Simulation summary

With DFT-r2SCAN, we obtain for a titanium atom occupying a scandium lattice site in ScInN2 (Pmc2_1, orthorhombic) (1 out of 8) a cell length a of 3.542 angstrom, a length of lattice vector b of 6.087 angstrom, a lattice constant c of 5.525 angstrom, a doped-site bond distance d_avg, averaged over the 4 nearest neighbours of 1.949 angstrom and a relative change in volume per atom of -0.275 %.

Calculations on a gadolinium atom occupying a lead lattice site (site 1 of 2) in Pb3O4 (Pbam, orthorhombic) (1 out of 12) with DFT-PBEsol yield a cell length a of 6.630 angstrom, a length of lattice vector b of 10.06 angstrom, a lattice constant c of 3.471 angstrom, a doped-site bond distance d_avg, averaged over the 6 nearest neighbours of 2.307 angstrom and a relative change in volume per atom of -0.496 %.

Calculations on a platinum atom occupying a gold lattice site in SrAu2Ga (P6_3/mmc, hexagonal) (1 out of 16) with DFT-r2SCAN yield a cell length a of 4.511 angstrom, a lattice constant c of 10.66 angstrom, a doped-site bond distance d_avg, averaged over the 10 nearest neighbours of 2.942 angstrom and a relative change in volume per atom of -0.320 %.

With DFT-r2SCAN, we obtain for Ga4PAsSb2 (R3m, rhombohedral) a cell length a of 4.138 angstrom and a lattice constant c of 40.64 angstrom.

With DFT-r2SCAN, we obtain for In substituting for Al (next to 6 Al and 6 V) in V2Al3 (P4/m) (1 in 18) a cell length a of 6.059 angstrom, a lattice constant c of 3.942 angstrom, a doped-site bond distance d_avg, averaged over the 12 nearest neighbours of 2.800 angstrom and a relative change in volume per atom of 1.553 %.

Calculations on a (100) surface slab of CoAu2Zn5 (~8 Å thick, indexed on the ordered crystal's axes) with DFT-PBEsol yield a cell length a of 3.937 angstrom, a length of lattice vector b of 14.37 angstrom, an average nearest-neighbour interatomic distance of 2.504 angstrom and a thickness d from the bottommost to the topmost atom of 6.133 angstrom.

Calculations on a cadmium atom occupying a silver lattice site (site 2 of 2) in Ag2CuPTe4 (I-4, tetragonal) (1 out of 8) with DFT-r2SCAN yield a cell length a of 6.315 angstrom, a lattice constant c of 11.67 angstrom, a doped-site bond distance d_avg, averaged over the 4 nearest neighbours of 2.871 angstrom and a relative change in volume per atom of 1.240 %.

With DFT-HSE06, we obtain for Zn6S2SeTe3 (Cm, monoclinic) a cell length a of 15.29 angstrom, a length of lattice vector b of 4.127 angstrom and a lattice constant c of 9.825 angstrom.